First-principles data

According to GGA-PBE, gamma-CuI (F-43m, No. 216) has a conduction-band effective mass of 0.15 m_e. In experiments on it, the electron mass is 0.3 m_e (γ, zincblende).
At the LDA level, ordered Ga0.75Al0.25P0.75Sb0.25 (Pmm2, No. 25) (remark: doubtful) shows a conduction-band effective mass of 0.17 m_e.
At the rVV10 level, ordered W0.5Mo0.5SeTe (P-6m2, No. 187) (uniaxial [1-100] strain of +2.25%, laterally clamped) shows a conduction-band effective mass of 0.49 m_e.
At the PBE+D3 level, Ag5PS4Cl2 (Amm2, No. 38) (uniaxial strain ε = +3% along [001]) shows a conduction-band effective mass of 0.24 m_e.
At the r²SCAN level, CsRbSnFI5 (Imm2, No. 44) shows a conduction-band effective mass of 0.31 m_e.
At the r²SCAN level, GeSi2O6 (C222, No. 21) shows a conduction-band effective mass of 0.53 m_e.
According to r2SCAN+D3(BJ), BiBr (C2/m, No. 12) (in the BiI lattice) has a conduction-band effective mass of 0.25 m_e.
According to r²SCAN, Al5PAs4 (Cm) (on the lattice of Ga5PAs4) (remark: doubtful) has a conduction-band effective mass of 0.32 m_e.
According to GGA-PBEsol, ordered Ba0.5Ca0.5HfO3 (P4/mmm, No. 123) has a conduction-band effective mass of 0.47 m_e.
According to GGA-PBE, Al3As2Sb (Imm2, No. 44) (sheared by +3.38% between the [100] and [001] axes) (remark: doubtful) has a conduction-band effective mass of 0.34 m_e.
At the GGA-PBEsol level, GeSi5C5Sn (R3, No. 146) (+2% isotropic strain within the (0001) plane) shows a conduction-band effective mass of 0.34 m_e.
According to GGA-PBE, ordered ZnS0.6Se0.4 (R3m, No. 160) has a conduction-band effective mass of 0.14 m_e.
According to PBE+U, RbLiMn3O6 (C2, No. 5) (remark: doubtful) has a conduction-band effective mass of 4.31 m_e.
At the mBJ level, scheelite-type PbWO4 (at 6 gigapascals) shows a conduction-band effective mass of 1.36 m_e.
According to mBJ, ordered ZnAl1.5In0.5Se4 (C2, No. 5) has a conduction-band effective mass of 0.27 m_e.
At the GGA-PBEsol level, CaCdHg6S8 (P-42m, No. 111) (at 8 gigapascals) shows a conduction-band effective mass of 0.07 m_e.